A surface Ta atom (bonded to H and 3 N, and to C of the adsorbate; level with the adsorbate-free surface's top heavy atom; one of 2 alike) beside reacted EtSH (split into C2H5 (on Ta), S (on Ta) and H (on Ta)) on bare θ-TaN(0001), ending in Ta (coverage 1.12 per nm²) was studied in r2SCAN+rVV10 (remark: the surface is metastable, as it has a lower form; other products may be lower), where its d(Ta–H) equals 2.02 Å, its shortest Ta–N bond length equals 2.22 Å, its largest bonded Ta–N distance equals 2.24 Å and its d(Ta–C_ads) equals 2.33 Å.